{"compound": "SrAgSeCl", "space_group": "P4/nmm", "method": "DFT (PBE)", "electron effective mass [m0]": 0.22}
{"compound": "SnSi3O8", "space_group": "P3m1", "method": "DFT (PBEsol)", "electron effective mass [m0]": 0.77}
{"compound": "AgSbSSe", "space_group": "R3m", "method": "DFT-LDA", "remark": "doubtful", "electron effective mass [m0]": 0.23}
{"compound": "Cs2Ag2TiSe4", "space_group": "P4_2/mcm", "method": "DFT-LDA", "electron effective mass [m0]": 0.87}
{"compound": "Ce2TiO6", "space_group": "P-3m1", "method": "DFT (PBEsol)", "remark": "doubtful", "electron effective mass [m0]": 4.32}
{"compound": "Pb4Nb2O9", "space_group": "P-3m1", "method": "DFT (PBE)", "electron effective mass [m0]": 0.67}
{"compound": "K4Na4SiGe3As8", "space_group": "C2", "system": "-3.6% equibiaxial strain in (001), other strain components zero", "method": "PBEsol+D3", "electron effective mass [m0]": 1.06}
{"compound": "CdPbTe2", "space_group": "P-4m2", "system": "same cell size and shape as CdHgTe2", "method": "DFT (PBE)", "electron effective mass [m0]": 0.24}
{"compound": "Ge2HfSnO6", "space_group": "P4/mmm", "method": "r2SCAN+rVV10", "electron effective mass [m0]": 0.30}
{"compound": "MgSn5O6", "space_group": "P4mm", "system": "-0.75% biaxial strain parallel to (001)", "method": "r2SCAN+D3(BJ)", "electron effective mass [m0]": 0.37}
{"compound": "Mg2HfTiO6", "space_group": "Fm-3m", "method": "DFT (PBE)", "electron effective mass [m0]": 0.27}
{"compound": "YIn2BN4", "space_group": "Cm", "system": "at 6 GPa", "method": "DFT (PBEsol)", "electron effective mass [m0]": 0.26}
{"compound": "RbKSe3", "space_group": "Cmc2_1", "system": "same cell size and shape as RbKS3", "method": "DFT (PBEsol)", "electron effective mass [m0]": 0.56}
{"compound": "RbKAu6S4", "space_group": "Cm", "system": "-2.25% uniaxial strain along [001]", "method": "DFT (PBE)", "electron effective mass [m0]": 0.37}
{"compound": "LaBiIn2O6", "space_group": "P-3m1", "system": "-2.4% biaxial strain in the (0001) plane, other dimensions held", "method": "DFT (PBEsol)", "electron effective mass [m0]": 0.55}
{"compound": "SnZnO2", "space_group": "P4/nmm", "method": "rev-vdW-DF2", "electron effective mass [m0]": 0.37}
{"compound": "Sr2TiSnO6", "space_group": "P4/mmm", "system": "+1.12% shear strain between [001] and [100]", "method": "DFT (PBEsol)", "remark": "doubtful", "electron effective mass [m0]": 1.79}
{"compound": "PTaBr8", "space_group": "P2/m", "method": "DFT-LDA", "remark": "doubtful: the gap is so narrow that the bands may be inverted", "electron effective mass [m0]": 0.42}
{"compound": "orthorhombic silicon diselenide", "space_group": "Ibam", "method": "GLLB-SC", "electron effective mass [m0]": 0.71}
{"compound": "Ge3Sn3N8", "space_group": "P-6", "method": "DFT (PBEsol)", "electron effective mass [m0]": 0.16}
{"compound": "Ba3Pb2", "space_group": "P4_32_12", "method": "PBE+D3(BJ)", "remark": "doubtful: the gap is so narrow that the bands may be inverted", "electron effective mass [m0]": 0.42}
{"compound": "AgCrMn3O8", "space_group": "C2/m", "method": "DFT (PBE)", "electron effective mass [m0]": 2.24}
{"compound": "In3Al5N8", "space_group": "P3m1", "system": "+1.5% [1-100]/[0001] shear strain", "method": "DFT (PBEsol)", "electron effective mass [m0]": 0.19}
{"compound": "SnGeS3Se", "space_group": "P1", "method": "r2SCAN meta-GGA", "electron effective mass [m0]": 0.38}
{"compound": "HInO2", "space_group": "Pmn2_1", "method": "DFT (PBEsol)", "electron effective mass [m0]": 0.22}
{"compound": "h-boron nitride", "space_group": "P6_3/mmc", "system": "+1% biaxial strain parallel to (0001)", "method": "DFT-LDA", "electron effective mass [m0]": 0.51}
{"compound": "HfWO5", "space_group": "Pmn2_1", "system": "-1% uniaxial strain parallel to [100]", "method": "RPBE", "electron effective mass [m0]": 0.81}
{"compound": "B5NP4", "space_group": "Cm", "system": "-3% uniaxial strain along [010], other dimensions held", "method": "DFT (PBEsol)", "electron effective mass [m0]": 0.39}
{"compound": "InGa3P2As2", "space_group": "Pmm2", "system": "+1% equibiaxial strain in (001), other strain components zero", "method": "DFT (PBEsol)", "electron effective mass [m0]": 0.04}
{"compound": "YGaN2", "space_group": "P3m1", "method": "SCAN", "electron effective mass [m0]": 0.15}
{"compound": "Pb2BiTaO6", "space_group": "Amm2", "system": "+1.6% biaxial strain in the (001) plane", "method": "DFT (PBE)", "electron effective mass [m0]": 0.60}
{"compound": "indium niobate", "space_group": "P-4m2", "system": "under 2 GPa", "method": "DFT (PBEsol)", "remark": "doubtful", "electron effective mass [m0]": 0.68}